Calculated properties

compound	space group	case	functional	remark	surface energy [J m-2]
ScGaAl2P4	P4/mmm, no. 123	(110)-oriented surface, 10.3 Å film	WC	doubtful: it includes the strain energy of another functional's geometry	0.64
Ba2IrO4	I4/mmm, no. 139	(001)-oriented surface, 6.5 Å film	SevenNet-l3i5 (machine-learned potential)	-	0.37
ordered CdS0.8Se0.2	R3m, no. 160	(11-20)-oriented surface, 4.2 Å film	PBEsol	-	0.34
NbAsP	C2/m, no. 12	(100)-oriented surface, 11.9 Å film	r2SCAN	-	2.21
wurtzite gallium nitride	P63mc, no. 186	(10-10)-oriented surface, 5.6 Å film	LDA	doubtful: it includes the strain energy of another functional's geometry	1.68
tetragonal WSi2	I4/mmm	(001) surface, 11.7 Å film	rev-vdW-DF2	doubtful: it includes the strain energy of another functional's geometry	2.73
hexagonal Pd2Ge	P-62m, no. 189	(10-10)-oriented surface, 5.8 Å film	PET-OMAD-S (machine-learned potential)	-	1.50
CoAgAl2	P4/mmm, no. 123	(110)-oriented surface, 8.0 Å film	PBEsol	-	1.60